Q: What does r²SCAN shifted to the HSE06 gap give for La2US5 (space group Pnma)?
A: The static index of refraction (electronic only) is 2.65, the optical permittivity ε_opt is 7.02, the refractive index at a wavelength of 589 nm is 2.90, the zero-frequency electronic birefringence Δn(0) is 0.129, the refractive-index anisotropy at 589 nm is 0.113 and the lowest photon energy with direct absorption coefficient α_dir ≥ 1 μm⁻¹ is 1.75 eV.

Task: estimate the r²SCAN+rVV10 result for monoclinic PbK4Si2Se6 (space group No. 5).
Answer: zz component of the Pb electric-field-gradient tensor in its principal axis system -0.85 ×10²¹ V/m², asymmetry parameter η of the Pb EFG tensor 0.89, zz component of the Si electric-field-gradient tensor in its principal axis system -3.13 ×10²¹ V/m² and asymmetry parameter η of the Si EFG tensor 0.08

Task: estimate the r²SCAN result for tetragonal Ir9FeMn2 (space group No. 123).
Answer: largest sphere-integrated spin magnetic moment 3.43 μ_B

Q: What does HSE give for VS2 (space group P63mc)?
A: The calculated energy gap is 0.0 eV.

Task: estimate the r²SCAN+rVV10 result for tetragonal SnCa3Se4 (space group No. 123).
Answer: single-crystal elastic constant C11 100 GPa, single-crystal elastic constant C12 46.5 GPa, single-crystal elastic constant C13 17.7 GPa, single-crystal elastic constant C33 125 GPa, single-crystal elastic constant C44 22.6 GPa and single-crystal elastic constant C66 55.1 GPa

Task: estimate the r²SCAN result for tetragonal Ni2ScB2 (space group No. 139).
Answer: color coordinate L* 81, color coordinate a* 2, CIELAB yellow-blue coordinate b* 7 and CIELAB chroma C* 7

Q: What does r²SCAN give for trigonal LaSb2O6 (space group No. 162)?
A: The luminous transmittance T_lum for a 10 nm thin film is 87 %, the hyperbolic window width is 0.66 eV and the average imaginary part of the interband relative permittivity (800–2500 nm) is 0.17.

Task: estimate the r²SCAN result for La2Cr2C3 (space group C2/m).
Answer: ρλ along the worst axis 64.0 ×10⁻¹⁶ Ω m²